Calculated properties

ScCoNi3As4 (space group Pm)
functional: r2SCAN+rVV10
remark: the magnetic order is undecided
site magnetic moment (max.): 2.02 μ_B
saturation magnetization: 0.15 T
Fermi-level spin polarization magnitude: 11 %
E(lowest non-FM order) − E(FM): 0.0 meV per magnetic atom

Mg2Cr2S5 (space group Cmc21)
functional: r2SCAN+rVV10
heat of formation: -1.33 eV per atom

ScTa2Os5B2 (space group P4/mbm)
functional: r²SCAN
heat of formation: -0.42 eV per atom

Cr7N (space group P4/mmm)
functional: r²SCAN
mass density: 5.82 g/cm³
energy relative to competing phases: 280 meV per atom
energy of cohesion: 3.59 eV per atom
density of states at the Fermi energy: 0.28 per eV per atom

AgGaSnO2 (space group I212121)
functional: r2SCAN+rVV10
mass density: 7.30 g/cm³
energy relative to competing phases: 439 meV per atom
energy of cohesion: 4.00 eV per atom
density of states at the Fermi energy: 0.14 per eV per atom

Cu2NiIn (space group R3m), non-spin-polarized
functional: r²SCAN
heat of formation: -0.03 eV per atom

Zn3O2 (space group P3m1)
functional: r²SCAN
heat of formation: -1.26 eV per atom

Tl4ScOsO4F4 (space group Cmmm)
functional: r2SCAN+rVV10
mass density: 8.54 g/cm³
energy relative to competing phases: 69 meV per atom
energy of cohesion: 4.67 eV per atom

TiMn3Co8Si4 (space group Pm-3m)
functional: r²SCAN
magnetic moment: 1.06 μ_B/atom

SrRh5As2 (space group Immm)
functional: r²SCAN
volume: 16.8 Å³/atom

CaSn3Ta2O12 (space group P2/c)
functional: r2SCAN+rVV10
heat of formation: -2.62 eV per atom

CaMo3P (space group P-3m1)
functional: r²SCAN
volume: 19.0 Å³/atom